Simulation summary

HSE06 on r2SCAN+rVV10 geometries gives a slab model of the antipolar orthorhombic Pbca Hf0.5Zr0.5O2 (100) surface (free-standing, 6 cation layers) (10.0 x 5.2 x 5.1 Å reference cell for hkl, interleaved Hf and Zr planes, top and bottom surfaces each with 1 H2O adsorbed per 27 Å² cell) (remark: the same calculation in r2SCAN+rVV10 missed its lab check; the bare film is only metastable) a binding energy per adsorbed H2O relative to the pristine film (negative for favorable binding) of -1.732 eV.
r2SCAN+rVV10 predicts that a free-standing (001) film of 6 cation layers cut from tetragonal (P42/nmc) HfO2 (indexed on a 3.6 × 3.6 × 5.2 Å cell, with 2 × (O replaced by NH) on each face per 25 Å² cell) (remark: not checked against measurements; the bare film is only metastable; it may have no barrier to the lower form; only metastable) has a formation energy per NH replacing one O of the pristine slab, using NH3 and producing H2O (negative if favorable) of 1.087 eV.
LDA on r2SCAN+rVV10 geometries gives a free-standing (112) film of 8 cation layers cut from tetragonal (P42/nmc) ZrO2 (indexed on a 3.6 × 3.6 × 5.2 Å cell, with 3 HF taken up on each face per 37 Å² cell) (remark: not checked against measurements; the bare film is only metastable; it may have no barrier to the lower form; only metastable) a binding energy per adsorbed HF relative to the pristine film (negative for favorable binding) of -2.284 eV.